Simulation summary

formula	symmetry	method	formation enthalpy [eV/atom]	experimental value
tetragonal HCrO2	I4/m, no. 87	DFT-LDA	-1.75	Cr2O3(H2O) (phase not stated): formation enthalpy -360 kcal/mol (298 K)